DFT results

At the DFT-HSE06 level, the (100) face of Fe3Ni2 [#53] (6.0 Å slab) (remark: doubtful: the cells may be in different spin or electronic states, so their differences needn't come from the stated change) shows a magnetic moment of 2.16 μB/atom.
According to DFT-HSE06, the (10-11) face of Co4Pd [#166] (8.8 Å slab) (remark: doubtful: the cells may be in different spin or electronic states, so their differences needn't come from the stated change) has a magnetic moment of 1.65 μB/atom.
At the LDA+U level, Co3CuO [#221] shows a magnetic moment of 0.82 μB/atom.
According to DFT-r2SCAN, the (110) face of CoNi2Cu [#123] (3.5 Å slab) has a magnetic moment of 0.85 μB/atom.
At the DFT-r2SCAN level, Co4Pt5Ni4 [I4/m] shows a magnetic moment of 0.99 μB/atom.
According to LDA+U, VBiO3 [#62] has a magnetic moment of 0.40 μB/atom.
At the optB88-vdW level, the (001) face of LaCrS3 [#62] (13.0 Å slab) shows a magnetic moment of 0.60 μB/atom.
At the BEEF-vdW level, potassium tetrafluoromanganate(III) [#14] shows a magnetic moment of 0.67 μB/atom.
At the r²SCAN+D3(BJ) level, V2Sn3S10 [#12] shows a magnetic moment of 0.13 μB/atom.
According to DFT-HSE06, the (100) surface of CoTi2S4 [C2/m] (5.5 Å film) has a magnetic moment of 0.43 μB/atom.
According to DFT (LDA), the (100) face of FeIr2Rh [#139] (7.6 Å slab) has a magnetic moment of 0.78 μB/atom.
According to DFT-HSE06, the (110) face of vanadium(IV) oxide [#63] (4.7 Å slab) has a magnetic moment of 0.33 μB/atom.